Simulation summary

Compound & Case & Method & Remark & Dissociation energy (T = 0 K) [eV] \\
\hline
the gas-phase dissociation B(OMe)⁺ → B⁺ + OCH3 & - & ωB97M-V//ωB97X-D3(BJ) & not checked against measurements & 5.50 \\
the gas-phase dissociation RhO2⁻ → RhO⁻ + O & - & ωB97M-V//ωB97X-D3(BJ) & not checked against measurements; unsure, as CCSD(T) disagrees & 5.26 \\
gas-phase dissociation GeMeI3⁻ → GeMeI2 + I⁻ & - & ωB97M-V//ωB97X-D3(BJ) & not checked against measurements & 1.59 \\
gas-phase dissociation SnMe(OMe)3⁺ → Sn(OMe)3⁺ + CH3 & - & ωB97M-V//ωB97X-D3(BJ) & not checked against measurements & 1.56 \\
unimolecular gas-phase decomposition of the rearranged InHF2 monocation to InF2 + H⁺ & - & ωB97M-V//ωB97X-D3(BJ) & not checked against measurements & 7.47 \\
O atom loss from gas-phase NiOBr⁻ to give NiBr⁻ & - & ωB97M-V//ωB97X-D3(BJ) & not checked against measurements; a ground state's spin is unsure & 5.14 \\
formation of the H⁺ fragment ion from gaseous HSCH2CH2SH⁺ by neutral loss of HSCH2CH2S & parent molecule: 1,2-ethanedithiol & ωB97M-V//ωB97X-D3(BJ) & not checked against measurements & 8.59 \\
the gas-phase dissociation SnMe3(NSi2H6)⁺ → SnMe3⁺ + NSi2H6 & - & ωB97M-V//ωB97X-D3(BJ) & not checked against measurements & 1.75 \\
gas-phase dissociation C6H5Cl⁻ (much stretched) → C6H4Cl (SMILES Clc1[c]cccc1) + H⁻ & parent molecule: chlorobenzene & ωB97M-V//ωB97X-D3(BJ) & not checked against measurements; the ion is at best metastable & 3.79 \\
gas-phase cleavage of the parent ion VO2Cl⁺ into the fragment ion VOCl⁺ and atomic O & - & ωB97M-V//ωB97X-D3(BJ) & not checked against measurements; unsure, as CCSD(T) disagrees; the double hybrid and the other functionals disagree & 2.65 \\
gas-phase cleavage of the parent ion InCl3(NH3)⁺ into the fragment ion InCl2(NH3)⁺ and atomic Cl & - & ωB97M-V//ωB97X-D3(BJ) & not checked against measurements & 0.83 \\
F + H⁺ dissociation channel of gas-phase HF⁺ & - & ωB97M-V//ωB97X-D3(BJ) & not checked against measurements & 3.33 \\